[transition-state theory on r²SCAN+rVV10] amorphous Si3N4 with 4.3 NH2 and 4.3 NH per nm², reaction N-H* + MoCl5 → N-MoCl4* + HCl at a full inhibitor layer of pinacolborane (bound by HBpin + H* → BC6H12O2* + H2; 1.7 per nm²), less one molecule per cell,, 1.16 nm² cell, gas at 10 Pa (remark: not checked against measurements; its edge-sharing tetrahedra may be unusually reactive; one patch of a glass that a learned potential made; the slab has a lower form; with estimated vibrations): Arrhenius activation energy at 400 °C, relative to the adsorbed state = 0.63 eV, log10 of the frequency factor for reaction of the adsorbed molecule in s⁻¹ at 400 °C = 13.2, common logarithm of the forward reaction rate coefficient (per second, from the adsorbed state) at 400 °C = 8.5, common logarithm of the rate coefficient for the reverse process (per second) at 400 °C = 10.0, log10 of the reaction probability at 400 °C = -0.1
[transition-state theory on r²SCAN+rVV10] amorphous SiO2 with 4.1 OH per nm², reaction O-H* + MoO2Cl2 → O-MoO2Cl* + HCl at a full inhibitor layer of 1,3-diisopropylimidazol-2-ylidene (bound by IiPr + H* → C9H17N2*; 0.7 per nm²), 1.45 nm² cell, gas at 10 Pa (remark: not checked against measurements; from a constrained structure, not a true saddle; one patch of a glass that a learned potential made; the slab has a lower form; with estimated vibrations): Arrhenius activation energy at 400 °C, relative to the adsorbed state = 0.94 eV, log10 of the frequency factor for reaction of the adsorbed molecule in s⁻¹ at 400 °C = 13.2, common logarithm of the forward reaction rate coefficient (per second, from the adsorbed state) at 400 °C = 6.2, log10 of the reaction probability at 400 °C = -0.3